First-principles data

[r²SCAN] Rh2Ge (space group Fm-3m, No. 225), (111) slab: work function = 4.89 eV
[r²SCAN] Sc2BiSe (space group R-3m), (10-14) surface: work function = 3.54 eV
[r²SCAN] TaMo3 (space group Imma), (001) surface: work function = 4.67 eV
[r²SCAN] Ho2Al (space group Pnma, No. 62), (013) slab: work function = 3.62 eV
[r²SCAN] Li2CaO (space group P4/nmm, No. 129), (111) slab: work function = 2.40 eV
[r²SCAN] Zr6In2N (space group Fm-3m, No. 225), (111) slab: work function = 4.01 eV
[r²SCAN] Sc2NS (space group P6_3/mmc, No. 194), (10-10) slab: work function = 3.02 eV
[GGA-PBEsol] LiNbGa2 (space group P4/mmm, No. 123), (311) slab: work function = 3.85 eV
[r²SCAN] ordered Ba0.5Ca0.5N2 (space group C2/m, No. 12), (111) slab: work function = 1.78 eV
[r²SCAN] Ag6Ge4Si6P12S (space group I-43m), (110) surface: work function = 5.15 eV
[r²SCAN] FeCu (space group P4/mmm), (100) surface: work function = 4.43 eV
[r²SCAN+rVV10] In5SnO8 (space group F-43m), (100) surface: work function = 3.75 eV